First-principles data

| Crystal | System | Functional | Remark | ΔE_diss(0 K) [eV] |
|---|---|---|---|---|
| the gas-phase dissociation ReOF3⁺ → ReOF2 + F⁺ | - | ωB97M-V//ωB97X-D3(BJ) | not checked against measurements | 11.71 |
| gas-phase dissociation AlMe2(OSiH3)⁺ → AlMe2 + SiH3O⁺ (rearranged) | - | ωB97M-V//ωB97X-D3(BJ) | not checked against measurements | 2.89 |
| gas-phase dissociation SiMe(NEt2)⁺ → Si(NEt2) + CH3⁺ | - | ωB97M-V//ωB97X-D3(BJ) | not checked against measurements | 5.46 |
| reaction LaOBr⁺(g) → LaO⁺(g) + Br(g) | - | ωB97M-V//ωB97X-D3(BJ) | not checked against measurements | 0.51 |
| reaction TaHF⁺(g) → TaF⁺(g) + H(g) | - | ωB97M-V//ωB97X-D3(BJ) | not checked against measurements | 2.91 |
| TeO2(OH)2⁻(g) → TeO2(OH)(g) + OH⁻(g) | - | ωB97M-V//ωB97X-D3(BJ) | not checked against measurements | 3.35 |
| gas-phase dissociation AuMe3(PMe3)⁻ (in loosely held pieces) → AuMe3⁻ + PMe3 | - | ωB97M-V//ωB97X-D3(BJ) | not checked against measurements; the ion is at best metastable; a dipole-bound anion wouldn't show in this basis | 0.46 |
| AsH2(NCO)⁻(g) → AsH2(g) + NCO⁻(g) | - | ωB97M-V//ωB97X-D3(BJ) | not checked against measurements | 0.35 |
| gas-phase dissociation SiMe(NHMe)⁺ → Si(NHMe)⁺ + CH3 | - | ωB97M-V//ωB97X-D3(BJ) | not checked against measurements | 1.85 |
| the gas-phase dissociation ZnMe(hmds)⁻ → Zn(hmds) + CH3⁻ | hmds: bis(trimethylsilyl)amido | ωB97M-V//ωB97X-D3(BJ) | not checked against measurements; the ion is at best metastable | 3.12 |
| the gas-phase dissociation BH(AsH3)⁺ (rearranged) → BH + AsH3⁺ | - | ωB97M-V//ωB97X-D3(BJ) | not checked against measurements | 3.79 |
| reaction AlH(SH)⁺(g) → AlH(g) + SH⁺(g) | - | ωB97M-V//ωB97X-D3(BJ) | not checked against measurements | 5.86 |
| gas-phase reaction GaHFCl⁻ → GaHF⁻ + Cl | - | ωB97M-V//ωB97X-D3(BJ) | not checked against measurements | 3.72 |
| gas-phase dissociation MgMeCl⁻ → MgCl⁻ + CH3 | - | ωB97M-V//ωB97X-D3(BJ) | not checked against measurements | 1.59 |
| gas-phase fragmentation of VCl3I⁺ to Cl⁺ and neutral VCl2I | - | ωB97M-V//ωB97X-D3(BJ) | not checked against measurements; unsure, as CCSD(T) disagrees | 6.61 |
| gas-phase dissociation NHEt⁺ (rearranged) → MeCH=NH + H⁺ | parent molecule: ethylaminyl radical | ωB97M-V//ωB97X-D3(BJ) | not checked against measurements | 9.28 |
| the gas-phase dissociation B2Br4⁻ → BBr2⁻ + BBr2 | parent molecule: diboron tetrabromide | ωB97M-V//ωB97X-D3(BJ) | not checked against measurements | 4.84 |
| gas-phase dissociation GeCl(NMe2)2⁻ → GeCl(NMe2) + NMe2⁻ | - | ωB97M-V//ωB97X-D3(BJ) | not checked against measurements | 2.88 |
| gas-phase dissociation InMe3(OMe2)⁻ (in loosely held pieces) → InMe2(OMe2) + CH3⁻ | - | ωB97M-V//ωB97X-D3(BJ) | not checked against measurements; the ion is at best metastable; a dipole-bound anion wouldn't show in this basis | 2.67 |
| gas-phase dissociation CH2tBu⁻ → tBu⁻ + CH2 | parent molecule: neopentyl radical | ωB97M-V//ωB97X-D3(BJ) | not checked against measurements | 4.28 |
| the gas-phase dissociation Si(OtBu)3⁺ → Si(OtBu)2 + OtBu⁺ (rearranged) | - | ωB97M-V//ωB97X-D3(BJ) | not checked against measurements | 3.41 |
| gas-phase dissociation SnMe(OMe)2⁺ → SnMe(OMe)⁺ + OCH3 | - | ωB97M-V//ωB97X-D3(BJ) | not checked against measurements | 2.84 |
| gas-phase dissociation AlH2(OMe)⁺ → AlH2 + OCH3⁺ (rearranged) | - | ωB97M-V//ωB97X-D3(BJ) | not checked against measurements | 2.34 |
| gas-phase dissociation InCl2(NMe2)⁻ → InCl2⁻ + NMe2 | - | ωB97M-V//ωB97X-D3(BJ) | not checked against measurements | 0.87 |
| the gas-phase dissociation SnMe(OMe)2⁺ → SnMe(OMe) + OCH3⁺ (rearranged) | - | ωB97M-V//ωB97X-D3(BJ) | not checked against measurements | 1.93 |
| gas-phase reaction CF3CH2OH⁻ (weakly bound complex) → CF3CHOH + H⁻ | parent molecule: 2,2,2-trifluoroethanol | ωB97M-V//ωB97X-D3(BJ) | not checked against measurements; the ion is at best metastable | 2.96 |
| gas-phase dissociation ClNO2⁻ (much stretched) → NO2 + Cl⁻ | - | ωB97M-V//ωB97X-D3(BJ) | not checked against measurements | 0.43 |
| gas-phase dissociation AcOEt⁻ (in loosely held pieces) → OEt⁻ + CH3CO | parent molecule: ethyl acetate | ωB97M-V//ωB97X-D3(BJ) | not checked against measurements; the ion is at best metastable | 2.27 |
| gas-phase dissociation RuMeF3⁻ → RuMeF2 + F⁻ | - | ωB97M-V//ωB97X-D3(BJ) | not checked against measurements | 3.08 |
| gas-phase fragmentation of SnClBr2⁺ to Br⁺ and neutral SnClBr | - | ωB97M-V//ωB97X-D3(BJ) | not checked against measurements | 4.65 |
| gas-phase dissociation RhCp(SMe2)⁺ → Rh(SMe2) + Cp⁺ | - | ωB97M-V//ωB97X-D3(BJ) | not checked against measurements | 5.61 |
| gas-phase dissociation WO2(OH)(OtBu)⁻ → WO2(OtBu) + OH⁻ | - | ωB97M-V//ωB97X-D3(BJ) | not checked against measurements | 4.40 |